Computed values

| Crystal | Symmetry | Case | Functional | Remark | Calculated band gap [eV] |
|---|---|---|---|---|---|
| ZrCo2Al | Pm-3m | - | HSE | - | 0.0 |
| Hf1 Mg1 Zn2 | Fm-3m | (110) surface, 6.9 Å film | HSE | - | 0.0 |
| CaMgYZn | F-43m | (110) surface, 7.8 Å film | HSE | - | 0.0 |
| Ni3 Sb1 Sn2 | Cmcm | (100) surface, 11.8 Å film | HISS | - | 0.0 |
| PtPd4Cu4 | I4/mmm | (110) surface, 11.4 Å film | HSE | - | 0.0 |
| Co1 Mo1 O6 Te1 | P2_12_12 | freestanding sheet, 1 layer | r²SCAN+rVV10 | not the ground state | 1.7 |
| Al9 Co2 Ni4 | R3 | - | HSE | - | 0.0 |
| Ag1 Cu1 Ge2 La1 | I-4m2 | (100) surface, 4.3 Å film | GGA-PBEsol | - | 0.0 |